Simulation summary

a free-standing (001) film of 6 cation layers cut from polar orthorhombic (Pca21) HfO2 (polar axis c, with 1 × (F⁻ added on the positive face and H⁺ added on the negative face) per 26 Å² cell) was studied in PBEsol on r²SCAN+rVV10 geometries (remark: not checked against measurements), where its surface energy γ (mean of both faces, relative to the crystal and free HF at 0 K) equals 1.21 J m⁻², its energy measured from the monoclinic (P21/c) bulk and a reservoir of free HF at 0 K equals 389.8 meV per cation and its parent bulk phase energy with the monoclinic (P21/c) bulk set to zero equals 60.0 meV per cation.

Within PBEsol on r²SCAN+rVV10 geometries, a free-standing (010) film of 6 cation layers cut from polar orthorhombic (Pca21) Hf0.5Zr0.5O2 (polar axis c, Hf and Zr in alternate planes, at +1.5% biaxial strain, bare) (remark: not checked against measurements; it may have no barrier to the lower form; only metastable) is found to have a surface energy γ (mean of both faces, relative to the equally strained crystal) of 1.72 J m⁻², a total energy referenced to the zero-strain bulk monoclinic phase (space group P21/c) of 566.2 meV per cation and a size of the vacuum-level shift from one face to the other of 0.00 eV.

a free-standing (-111) film of 10 cation layers cut from monoclinic (P21/c) ZrO2 (bare) was studied in LDA on r²SCAN+rVV10 geometries (remark: not checked against measurements), where its surface energy γ (mean of both faces) equals 1.29 J m⁻², its total energy relative to the bulk m-phase (P21/c) equals 179.0 meV per cation and its size of the vacuum-level shift from one face to the other equals 0.00 eV.